DFT results

crystal & space group & system & theory & remark & result \\
\hline
LiSrP & P4/nmm & - & r2SCAN+rVV10 with independent particles and HSE06's gap, where absorption reaches 1 per μm & - & photon energy at α = 1 × 10⁴ cm⁻¹ 1.51 eV \\
SrMg$_2$N$_2$ & P$\bar{3}$m1, no. 164 & - & r2SCAN with independent particles and HSE06's gap, where absorption reaches 1 per μm & - & photon energy at α = 1 × 10⁴ cm⁻¹ 2.94 eV \\
Zn$_3$BeTe$_4$ & R3m, no. 160 & - & r2SCAN+rVV10 with independent particles and r2SCAN+rVV10's gap, where absorption reaches 1 per μm & - & photon energy at α = 1 × 10⁴ cm⁻¹ 2.28 eV \\
NbOBr2 & P-1 & gap: HSE06, wavelength: 589, thickness: 500 & r2SCAN with independent particles and HSE06's gap, where absorption reaches 1 per μm & by direct transitions alone, 0.31 eV above the indirect gap & photon energy at α = 1 × 10⁴ cm⁻¹ 2.07 eV \\
KMgSb & P4/nmm, no. 129 & - & r2SCAN+rVV10 with independent particles and r2SCAN+rVV10's gap, where absorption reaches 1 per μm & - & photon energy at α = 1 × 10⁴ cm⁻¹ 1.99 eV \\
Na$_3$Br$_3$(ClO$_2$)$_2$ & C2/m, no. 12 & gap: HSE06, wavelength: 589, thickness: 500 & r2SCAN with independent particles and HSE06's gap, where absorption reaches 1 per μm & - & photon energy at α = 1 × 10⁴ cm⁻¹ 3.20 eV \\
CdTiS$_3$ & I$\bar{4}$2d, no. 122 & - & r2SCAN with independent particles and HSE06's gap, where absorption reaches 1 per μm & by direct transitions alone, 0.25 eV above the indirect gap & photon energy at α = 1 × 10⁴ cm⁻¹ 2.82 eV \\
K$_2$Na$_2$BeP$_2$ & R$\bar{3}$m, no. 166 & - & an independent-particle absorption spectrum (r2SCAN+rVV10, shifted to HSE06's gap) & - & photon energy at α = 1 × 10⁴ cm⁻¹ 2.26 eV; independent-particle electronic dielectric constant 4.84; variation of the optical absorption onset with polarisation 0.64 eV; computed optical absorption edge minus bandgap 0.62 eV \\
Na$_5$CaSnSb & R3m, no. 160 & - & r2SCAN+rVV10 with independent particles and r2SCAN+rVV10's gap, where absorption reaches 1 per μm & by direct transitions alone, 0.26 eV above the indirect gap & photon energy at α = 1 × 10⁴ cm⁻¹ 0.76 eV \\
YScS$_3$ & Cmcm, no. 63 & gap: HSE06, wavelength: 589, thickness: 500 & PBEsol with independent particles and HSE06's gap, where absorption reaches 1 per μm & by direct transitions alone, 1.15 eV above the indirect gap & photon energy at α = 1 × 10⁴ cm⁻¹ 2.33 eV \\
SbCl4F & I-4 & - & r2SCAN+rVV10 with independent particles and HSE06's gap, where absorption reaches 1 per μm & by direct transitions alone, 0.23 eV above the indirect gap & photon energy at α = 1 × 10⁴ cm⁻¹ 3.03 eV \\
Li$_2$TiTe$_3$ & C2/m, no. 12 & gap: HSE06, wavelength: 589, thickness: 500 & r2SCAN with independent particles and HSE06's gap, where absorption reaches 1 per μm & by direct transitions alone, 0.22 eV above the indirect gap & photon energy at α = 1 × 10⁴ cm⁻¹ 0.83 eV \\
SnI$_3$Cl$_3$ & P$\bar{1}$, no. 2 & - & r2SCAN+rVV10 with independent particles and HSE06's gap, where absorption reaches 1 per μm & by direct transitions alone, 0.21 eV above the indirect gap & photon energy at α = 1 × 10⁴ cm⁻¹ 2.41 eV \\
LiAlGe2As4 & I-4 & - & r2SCAN+rVV10 with independent particles and HSE06's gap, where absorption reaches 1 per μm & by direct transitions alone, 0.25 eV above the indirect gap & photon energy at α = 1 × 10⁴ cm⁻¹ 1.57 eV \\
Sr$_2$AuO$_3$ & C2/m, no. 12 & - & r2SCAN with independent particles and r2SCAN's gap, where absorption reaches 1 per μm & - & photon energy at α = 1 × 10⁴ cm⁻¹ 1.63 eV \\
As$_8$O$_4$ & I$\bar{4}$2m, no. 121 & - & r2SCAN with independent particles and HSE06's gap, where absorption reaches 1 per μm & by direct transitions alone, 0.27 eV above the indirect gap & photon energy at α = 1 × 10⁴ cm⁻¹ 1.95 eV \\
Rb$_2$Li$_2$TiTe$_4$ & P4$_2$/mcm, no. 132 & gap: HSE06, wavelength: 589, thickness: 500 & r2SCAN+rVV10 with independent particles and HSE06's gap, where absorption reaches 1 per μm & by direct transitions alone, 0.45 eV above the indirect gap & photon energy at α = 1 × 10⁴ cm⁻¹ 2.29 eV \\
paraelectric antimony sulfoiodide & - & - & r2SCAN+D4 with independent particles and r2SCAN+D4's gap, where absorption reaches 1 per μm & by direct transitions alone, 0.13 eV above the indirect gap & photon energy at α = 1 × 10⁴ cm⁻¹ 2.05 eV \\
niobium pentoxide (Nb$_2$O$_5$) & I4$_1$/amd, no. 141 & gap: G0W0, wavelength: 589, thickness: 500 & r2SCAN with independent particles and G0W0's gap, where absorption reaches 1 per μm & by direct transitions alone, 0.93 eV above the indirect gap & photon energy at α = 1 × 10⁴ cm⁻¹ 3.98 eV \\
CsBrCl$_4$ & P$\bar{1}$, no. 2 & - & r2SCAN+rVV10 with independent particles and HSE06's gap, where absorption reaches 1 per μm & by direct transitions alone, 0.11 eV above the indirect gap & photon energy at α = 1 × 10⁴ cm⁻¹ 3.75 eV \\
perovskite cesium calcium fluoride & - & gap: G0W0, wavelength: 157, thickness: 500 & r2SCAN with independent particles and G0W0's gap, where absorption reaches 1 per μm & - & photon energy at α = 1 × 10⁴ cm⁻¹ 11.30 eV \\
AgInI2 & I4/mcm & - & r2SCAN+rVV10 with independent particles and r2SCAN+rVV10's gap, where absorption reaches 1 per μm & - & photon energy at α = 1 × 10⁴ cm⁻¹ 2.09 eV \\
AsSeI & P3m1 & gap: own, wavelength: 589, thickness: 500 & r2SCAN with independent particles and r2SCAN's gap, where absorption reaches 1 per μm & by direct transitions alone, 0.04 eV above the indirect gap & photon energy at α = 1 × 10⁴ cm⁻¹ 1.49 eV \\
Rb$_2$CdO$_2$ & Pbcn, no. 60 & - & r2SCAN with independent particles and HSE06's gap, where absorption reaches 1 per μm & by direct transitions alone, 0.11 eV above the indirect gap & photon energy at α = 1 × 10⁴ cm⁻¹ 2.79 eV \\